Calculated properties

When intact adsorbed MoCl5 on CoSi2(111) (bare, Si-Co-Si termination) (adsorbate coverage of 0.91 per nm²) is calculated with r2SCAN on r2SCAN+rVV10 geometries (remark: at best metastable, as a reacted form is lower), the work function after adsorption is 5.67 eV. When intact adsorbed RuCp2 on clean NiSi(010) slab (Miller indices referred to the Pnma cell with b shortest) (adsorbate coverage of 0.89 per nm²) is calculated with r2SCAN on r2SCAN+rVV10 geometries (remark: the thin slab distorts; the surface is metastable, as it has a lower form; partly dissociated, with a bond stretched by over 18%), the work function after adsorption is 3.70 eV. When the adsorbed product of the step N2H4 → NHNH2* + H* (N2H4 dissociates at a bond to H) on bare Pd(111) (coverage 0.95 per nm²) is calculated with r2SCAN on r2SCAN+rVV10 geometries (remark: the product may have lower forms), the work function after adsorption is 4.56 eV. We ran r2SCAN on r2SCAN+rVV10 geometries on reacted Sn(NMe2)4 (split into C6H18N3Sn (on Cu) and C2H6N (on Cu)) on bare (100)-oriented copper surface (adsorbate coverage of 0.99 per nm²) (remark: other products may be lower) and found that its work function after adsorption is 3.87 eV. We ran r2SCAN on r2SCAN+rVV10 geometries on intact adsorbed HfCp2Cl2 on bare (0001)-oriented cobalt surface (adsorbate coverage of 1.19 per nm²) and found that its work function after adsorption is 2.88 eV. When intact adsorbed Sn(NMe2)4 on bare (001) surface of C54-TiSi2 (adsorbate coverage of 0.64 per nm²) is calculated with r2SCAN on r2SCAN+rVV10 geometries (remark: the thin slab distorts; the surface is metastable, as it has a lower form; partly dissociated, with a bond stretched by over 18%; at best metastable, as a reacted form is lower), the work function after adsorption is 3.56 eV. When intact adsorbed NH3 on bare Pt(111) (coverage 0.94 per nm²) is calculated with r2SCAN on r2SCAN+rVV10 geometries, the work function after adsorption is 4.71 eV. We ran r2SCAN on r2SCAN+rVV10 geometries on intact adsorbed SiMe3(NMe2) on Ru(0001), with a full layer of H in fcc hollows (coverage 0.99 per nm²) and found that its work function after adsorption is 4.53 eV. When intact adsorbed H2O on bare (110)-oriented tungsten surface (adsorbate coverage of 0.88 per nm²) is calculated with r2SCAN on r2SCAN+rVV10 geometries, the work function after adsorption is 4.38 eV. When intact adsorbed AlMe3 on TiN(111), with a full layer of NH in the places of the next N (coverage 1.08 per nm²) is calculated with r2SCAN on r2SCAN+rVV10 geometries (remark: an idealized termination), the work function after adsorption is 4.05 eV. When intact adsorbed Al(NMe2)3 on bare Mo(110) (coverage 0.89 per nm²) is calculated with r2SCAN on r2SCAN+rVV10 geometries, the work function after adsorption is 3.10 eV.